DFT results

According to r2SCAN+rVV10, the etch step (*Si)SiF3 + H2O(g) → *SiH + SiF3(OH)(g) (H2O breaking the last Si-Si back bond) on Si(111) with one H on each top Si atom (1.15 nm² cell) (remark: this method missed its lab check on barriers) has an activation barrier relative to the adsorbed state of 1.46 eV, an apparent activation barrier relative to the separated reactants of 1.24 eV, a reverse reaction barrier with the products still adsorbed of 2.35 eV and an effective activation energy Ea,eff (largest uphill climb from any state to a later one, desorption included) of 1.46 eV.